Crystal & Symmetry & System & Theory & Remark & Result \\
\hline
gallium adatom on graphene & - & - & rev-vdW-DF2 & the same calculation in r2SCAN+rVV10 missed its lab check on metal adatoms & adsorption energy from the free atom (negative if bound) -0.980 eV \\
θ-alumina & - & complex of silicon substituting for aluminum and interstitial hydrogen (Si$_{\mathrm{Al}}$–H$_{\mathrm{i}}$), charge +1, spin 1/2, on the Al site with 4 O at a mean 1.77 Å, about C1 symmetry, nucleus: O with 1 Si at 1.66 Å and 2 Al at 1.81 to 1.91 Å, 2.47 Å from the atom with the most spin & HSE06 & this charge is never the stable one & net p spin on the atom (in its PAW sphere) 0.037 electrons \\
germanium & - & complex of an aluminum substitutional and interstitial fluorine (Al$_{\mathrm{Ge}}$–F$_{\mathrm{i}}$), charge-state-specific ground-state geometry & DD-r2SCAN & - & transition level above valence band (0/-2) 0.49 eV; pressure coefficient of the transition level's height above the valence band (0/-2) -22 meV/GPa; pressure coefficient of the transition level's depth below the conduction band (0/-2) 70 meV/GPa \\
amorphous MgSiO3 & - & one triplet O2 molecule, at one cell's bottleneck, in a ring of 2 Mg, 4 Si and 6 O atoms, centred 2 Å from the nearest atom of the undisturbed glass, closest contact O to O 2.31 Å & r2SCAN+rVV10 & not checked against measurements; a learned potential made the glass; bonds of the glass change; the search can miss sites where the gas takes an electron or reacts; a lower path may be missing & barrier to permeation (highest point of the easiest path through the glass, relative to the free gas) 2.34 eV; barrier to diffusion (highest point of the easiest path through the glass, relative to the lowest site) 2.24 eV; zero-point correction to the barrier to permeation 0.06 eV \\
ZrO$_2$:(La,Mo) in the polar Pca2₁ phase, on 6.25% and 3.12% of cation sites respectively & - & zero external stress, single Zr$_{29}$La$_2$MoO$_{64}$ SQS cell, concerted ferroelectric switching by O migration across the cation layers via Pbcm & r2SCAN+rVV10 & not checked against measurements & switching barrier 120.5 meV per formula unit; energy of the reversed state relative to the start, with the dopants left in place 4.5 meV per formula unit; spontaneous polarization (half the charge switched along c) 67.2 μC/cm² \\
InAl3P4 & P-43m & Sb on P's site, an ordered alloy & DD-RSH-CAM & - & emission width at 300 K (electron capture at charge +1) 0.30 eV \\
In-Ga-Zn oxide (amorphous, 1:2:1 metal atomic ratio) & - & O atom (bonded to 1 In, 2 Ga and 1 Zn; 2.97 Å from the defect) at an O vacancy (charge +2; the missing O was bonded to 1 In, 1 Ga and 1 Zn; nearest metals Zn at 2.4 Å, Ga at 2.8 Å, In at 2.9 Å, Ga at 3.1 Å and Ga at 3.2 Å) & r2SCAN & not checked against measurements; a learned potential made the glass; without the cell's charged background, about 0.2 eV higher per unit of positive charge; with the core hole its sign may differ & initial-state O 1s binding-energy shift (relative to its element's mean in the defect-free film) 0.53 eV; initial-state O 1s binding-energy shift (relative to the same atom without the defect) 0.25 eV \\
HCHO(ads) on O-precovered Ru(0001) with an O areal density of 11.8 × 10^14 cm⁻² & - & supercell area of 1.02 nm² & rev-vdW-DF2 & - & shortest bond from adsorbate C to surface Ru 2.13 Å; shortest bond from adsorbate O to surface Ru 2.11 Å; C-H bond length within the adsorbate 1.10 Å; C-O bond length within the adsorbate 1.39 Å \\
amorphous In-Ga-Zn oxide (In:Ga:Zn = 1:4:1) & - & O atom (bonded to 1 In and 2 Ga; 3.01 Å from the defect) at an O vacancy holding two H (charge +2; as one H on metal and a hydroxyl; the missing O was bonded to 1 In, 1 Ga and 1 Zn; nearest metals Ga at 2.0 Å, In at 2.2 Å, Zn at 2.2 Å, Ga at 3.2 Å and Ga at 3.8 Å) & r2SCAN & not checked against measurements; a learned potential made the glass; without the cell's charged background, about 0.2 eV higher per unit of positive charge; with the core hole its sign may differ & initial-state O 1s binding-energy shift (relative to its element's mean in the defect-free film) 0.04 eV; initial-state O 1s binding-energy shift (relative to the same atom without the defect) -0.41 eV \\
fluorinated bixbyite Y$_2$O$_3$(111) slab with 3.1 bridge-site F atoms per nm² of surface & - & O atom (in ClMoO2; bonded to Mo, and to Y of the surface) of reacted MoO2Cl2 (split into ClMoO2 (on O and Y) and Cl (on Y)), at a coverage of 0.52/nm² & r2SCAN on r2SCAN+rVV10 geometries & other products may be lower; less sure, as electrons probably drifted into a level that the hole pulls down & Bader charge of O (with the core hole, counting its charge) -0.58 e; adsorbate's gain of Bader electrons with the core hole (which overstates the charge transfer) 0.35 \\
O vacancy near the o-HfO$_2$(100)/a-SiO$_2$ interface & - & 1.9 Å into the amorphous SiO2 from interface 1, total charge 0, reaction: Si-Si + H2 → Si-H + H-Si & r2SCAN & one path at one site in one model; may include a change elsewhere in the stack; not checked against measurements & energy of the initial state relative to the neutral site alone and H2 in the gas 0.14 eV; energy of the transition state relative to the neutral site alone and H2 in the gas 2.53 eV \\
free-standing (100) slab of nonpolar orthorhombic (Pbcn) HfO$_2$ with 6 cation layers & - & indices for (a, b, c) = (4.9, 5.7, 5.2) Å, substitutional NH on O sites, 1 per 30 Å² on each side & one-shot HSE06 on r2SCAN+rVV10 orbitals and geometries & not checked against measurements; it may have no barrier to the lower form; only metastable & surface energy (mean of both faces, relative to the crystal and free NH3 and H2O at 0 K) 2.6 J/m²; energy relative to the bulk monoclinic (P21/c) phase and free NH3 and H2O at 0 K 882.8 meV per cation; energy change from the bare film (per O replaced by NH, taking up NH3 and giving off H2O, negative if favorable) 1.292 eV \\